Simulation summary

crystal & symmetry & system & theory & remark & result & experiment \\
\hline
Cd3ZnSe4 & Cm & -2% biaxial strain in the (010) plane & DFT-PBEsol & - & lattice constant a 15.33 Å; lattice constant b 4.313 Å; lattice constant c 7.173 Å; density 5.684 g/cm³; mean distance to the nearest neighbour 2.525 Å; shortest distance from Cd to its first shell of neighbours 2.586 Å & - \\
L12-ordered NiPt₃ & - & - & DFT (LDA) & - & density of states within about 0.2 eV of the Fermi level 1.599 states/eV per atom; mean Fermi velocity 3.114 10⁵ m/s; spin polarisation near the Fermi level -36.51 %; shear modulus (Hill average) 103.6 GPa; Young's modulus (Hill average) 278.2 GPa; elastic constant C11 390.1 GPa & - \\
ordered W₀.₅Mo₀.₅O₃ & Imma, #74 & +3% biaxial strain in the (001) plane & PET-MAD-S 1.6 (machine-learned potential) & - & energy relative to the unstrained cell 28.88 meV/atom; mean in-plane stress, positive in tension 10.95 GPa & - \\
alpha-CuInSe₂ & - & +1.5% biaxial strain in the (001) plane, other dimensions held & DFT-r2SCAN & - & energy relative to the unstrained cell 4.304 meV/atom; mean in-plane stress, positive in tension 1.817 GPa & - \\
FeCrGe & P63/mmc & - & vdW-DF-cx & doubtful: it includes the strain energy of another functional's geometry & energy of formation 0.1 eV per atom & - \\
K-Y-Au compound KYAu₁₀ & P6/mmm, #191 & - & DFT-PBEsol & - & volume 20 Å³ per atom & - \\
ordered W₀.₅Mo₀.₅SSe & P-6m2, #187 & - & DFT (LDA) & - & hole mass (harmonic mean over directions) 0.750 m_e & - \\
chalcopyrite MgSiP₂ & - & -1.5% biaxial strain in the (001) plane & PBE+D3 & - & mean electron mass 0.34 electron masses & - \\
AlB₇N₈ & Cm, #8 & at 2 GPa & PBE+D3(BJ) & - & volume 9 Å³ per atom & - \\
ordered Si₀.₅Ge₀.₅ & Imm2, #44 & +1.6% uniaxial strain along [100], other dimensions held & DFT-PBEsol & doubtful: the gap is so narrow that the bands may be inverted & hole mass (harmonic mean over directions) 0.146 m_e & - \\
lead scandium niobium oxide Pb₂ScNbO₆ & Amm2, #38 & - & AM05 & - & hole mass (harmonic mean over directions) 0.592 m_e & - \\
L12 Ni3Fe & Pm-3m & - & DFT-PBEsol & - & elastic constant C12 177.8 GPa; elastic constant C44 145.8 GPa; largest spin moment on one atom 2.832 μB; Poisson's ratio (Hill average) 0.292; longitudinal speed of sound in a polycrystal 6.358 km/s; transverse speed of sound in a polycrystal 3.445 km/s & C12 = 148 GPa (298 K), C44 = 124 GPa (298 K), ordered moment = 2.99 μB (Cu3Au type, for Fe, ordered state) \\